{"compound": "ordered Hf0.5Zr0.5O2", "space_group": "Pc, no. 7", "system": "+3% (001) biaxial strain", "method": "PBE", "longest distance from Zr to its first shell of neighbours [Å]": 2.361, "strain normal to the (001) plane [%]": -2.402}
{"compound": "ZrO2", "space_group": "Pca21", "method": "PBE", "longest distance from Zr to its first shell of neighbours [Å]": 2.300}
{"compound": "HfZr2TiSe8", "space_group": "P2/m, no. 10", "system": "-0.5% (100) biaxial strain", "method": "r2SCAN+D3(BJ)", "longest distance from Zr to its first shell of neighbours [Å]": 2.692, "strain normal to the (100) plane [%]": 0.214}
{"compound": "ZrTi6N7", "space_group": "C2/m", "system": "-1.5% biaxial strain in the (001) plane", "method": "PBEsol", "longest distance from Zr to its first shell of neighbours [Å]": 2.210, "strain normal to the (001) plane [%]": 0.906}
{"compound": "ZrNb5", "space_group": "P2/m", "system": "+1.5% uniaxial strain along [010]", "method": "PBE", "longest distance from Zr to its first shell of neighbours [Å]": 3.405, "mean transverse strain [%]": -0.647}
{"compound": "HfZrNb2N4", "space_group": "Pmmm, no. 47", "method": "PBE", "longest distance from Zr to its first shell of neighbours [Å]": 2.273}
{"compound": "zirconium tetrachloride (ZrCl4)", "space_group": "P2/c, no. 13", "system": "-2.4% (010) biaxial strain", "method": "PBE+D3(BJ)", "longest distance from Zr to its first shell of neighbours [Å]": 2.684, "strain normal to the (010) plane [%]": 2.062}
{"compound": "Hf5ZrN6", "space_group": "C2/m, no. 12", "system": "-1% (001) biaxial strain", "method": "PBEsol", "longest distance from Zr to its first shell of neighbours [Å]": 2.279, "strain normal to the (001) plane [%]": 0.861}
{"compound": "Zr4Cu4HgGe", "space_group": "Cmmm, no. 65", "system": "-1% (010) biaxial strain", "method": "PBEsol", "longest distance from Zr to its first shell of neighbours [Å]": 3.267, "strain normal to the (010) plane [%]": 0.924}
{"compound": "zirconium digermanide (ZrGe2)", "space_group": "Cmcm, no. 63", "system": "uniaxial strain ε = +3.6% along [100]", "method": "PBEsol", "longest distance from Zr to its first shell of neighbours [Å]": 3.124, "mean transverse strain [%]": -1.010}
{"compound": "zirconium tetraiodide (ZrI4)", "space_group": "P2/c, no. 13", "system": "uniaxial strain ε = +2.4% along [100]", "method": "PBE+D3(BJ)", "longest distance from Zr to its first shell of neighbours [Å]": 3.027, "mean transverse strain [%]": -0.571}
{"compound": "ZrVSe4", "space_group": "Pc, no. 7", "system": "+0.8% (001) biaxial strain", "method": "PBEsol", "longest distance from Zr to its first shell of neighbours [Å]": 2.775, "strain normal to the (001) plane [%]": -0.805}
{"compound": "Pb3Zr2TiO9", "space_group": "Amm2, no. 38", "system": "-1% (001) biaxial strain", "method": "PBE", "longest distance from Zr to its first shell of neighbours [Å]": 2.288, "strain normal to the (001) plane [%]": 0.916}
{"compound": "ordered Hf0.75Zr0.25O2", "space_group": "Pmm2, no. 25", "system": "-1.5% (010) biaxial strain", "method": "PBEsol", "longest distance from Zr to its first shell of neighbours [Å]": 2.087, "strain normal to the (010) plane [%]": 1.229}
{"compound": "PZO (PbZrO3)", "space_group": "Pnma, no. 62", "method": "PBEsol", "longest distance from Zr to its first shell of neighbours [Å]": 2.102}
{"compound": "ZrSnO4", "space_group": "C2, no. 5", "system": "+1.5% (001) biaxial strain", "method": "r2SCAN", "longest distance from Zr to its first shell of neighbours [Å]": 1.959, "strain normal to the (001) plane [%]": -0.193}
{"compound": "ordered Zr0.25Ti0.75S2", "space_group": "C222, no. 21", "method": "r2SCAN", "longest distance from Zr to its first shell of neighbours [Å]": 2.523}
{"compound": "ZrNiSi2", "space_group": "Pmn2_1, no. 31", "system": "+1.5% (100) biaxial strain", "method": "PBEsol", "longest distance from Zr to its first shell of neighbours [Å]": 3.430, "strain normal to the (100) plane [%]": -1.217}
{"compound": "BaAg2ZrTe4", "space_group": "Cmm2, no. 35", "system": "uniaxial strain ε = +2% along [100]", "method": "PBE", "longest distance from Zr to its first shell of neighbours [Å]": 2.776, "mean transverse strain [%]": -0.770}
{"compound": "Zr2NTe", "space_group": "Pmm2, no. 25", "system": "+3% (100) biaxial strain", "method": "PBE", "longest distance from Zr to its first shell of neighbours [Å]": 2.500, "strain normal to the (100) plane [%]": -1.680}
{"compound": "BaPbZr2O6", "space_group": "Amm2", "system": "+1.5% biaxial strain in the (001) plane", "method": "PBEsol", "longest distance from Zr to its first shell of neighbours [Å]": 2.153, "strain normal to the (001) plane [%]": -1.181}
{"compound": "zirconium disilicide (ZrSi2)", "space_group": "Fddd, no. 70", "method": "PBEsol", "longest distance from Zr to its first shell of neighbours [Å]": 2.960}
{"compound": "ZrPtS4", "space_group": "C2/m, no. 12", "system": "uniaxial strain ε = +1.6% along [001]", "method": "rVV10", "longest distance from Zr to its first shell of neighbours [Å]": 2.610, "mean transverse strain [%]": -0.447}
{"compound": "ordered Hf1.5Zr1.5N2", "space_group": "C2/m, no. 12", "system": "uniaxial strain ε = -3% along [001]", "method": "PBE", "longest distance from Zr to its first shell of neighbours [Å]": 2.295, "mean transverse strain [%]": 0.742}
{"compound": "ZrTi3Si2Ge2", "space_group": "Pmm2, no. 25", "system": "4 GPa", "method": "PBE", "longest distance from Zr to its first shell of neighbours [Å]": 3.059, "change in volume [%]": -3.607}
{"compound": "ZrSnSi2O8", "space_group": "Immm, no. 71", "system": "-1.5% (001) biaxial strain", "method": "PBEsol", "longest distance from Zr to its first shell of neighbours [Å]": 2.097, "strain normal to the (001) plane [%]": 0.296}
{"compound": "CaCu2ZrS4", "space_group": "Pc, no. 7", "system": "+3.6% (100) biaxial strain", "method": "PBEsol", "longest distance from Zr to its first shell of neighbours [Å]": 3.082, "strain normal to the (100) plane [%]": -3.420}
{"compound": "HfZr5N6", "space_group": "Cm", "system": "-0.8% biaxial strain in the (001) plane", "method": "PBEsol", "longest distance from Zr to its first shell of neighbours [Å]": 2.310, "strain normal to the (001) plane [%]": 0.571}
{"compound": "HfZrSiGe", "space_group": "Pm, no. 6", "system": "-1% (001) biaxial strain", "method": "r2SCAN", "longest distance from Zr to its first shell of neighbours [Å]": 3.087, "strain normal to the (001) plane [%]": 0.949}
{"compound": "HfZrSe2Te2", "space_group": "Pm", "system": "-2% uniaxial strain along [010]", "method": "PBE+D3(BJ)", "longest distance from Zr to its first shell of neighbours [Å]": 2.903, "mean transverse strain [%]": 0.369}
{"compound": "ZrTi5N4O6", "space_group": "Cm, no. 8", "system": "+1% (001) biaxial strain", "method": "PBE", "longest distance from Zr to its first shell of neighbours [Å]": 2.260, "strain normal to the (001) plane [%]": -0.614}
{"compound": "ordered Hf0.5Zr0.5N", "space_group": "Pmma, no. 51", "system": "-3.6% (010) biaxial strain", "method": "r2SCAN", "longest distance from Zr to its first shell of neighbours [Å]": 2.259, "strain normal to the (010) plane [%]": 2.184}